Calculated properties

4H-carborundum [#186], magnesium–oxygen complex (Mg_Si–Oᵢ), 4H polytype, charge -2, on the Si site with 4 C at 1.88 to 1.89 Å and the C site with 4 Si at 1.88 to 1.90 Å
functional: DFT (r2SCAN)
remark: such values missed their lab check
C 1s EB(defective) − EB(pristine) in the initial-state picture for an atom 1.6 Å from the defect centre: -1.20 eV
initial-state C 1s core-level binding-energy shift relative to the perfect crystal (single atom 2.3 Å from the defect center, lower value of the 2 inequivalent sites at that distance): -2.06 eV
initial-state C 1s core-level shift (CLS, binding-energy scale) from pristine bulk for one atom in the shell 2.3 Å from the defect center, higher in value of the shell's 2 site classes: -1.90 eV
Si 2p EB(defective) − EB(pristine) in the initial-state picture for an atom 2.5 Å from the defect centre: -0.64 eV
initial-state chemical shift of the silicon 2p binding energy, referenced to the perfect host, for the atom with the 3rd highest value among 3 distinct kinds located 2.8 Å from the centre of the defect: -1.41 eV
initial-state Si 2p core-level binding energy shift relative to the pristine crystal for an atom 2.8 Å from the defect center (2nd highest value among 3 inequivalent site types at that distance): -1.33 eV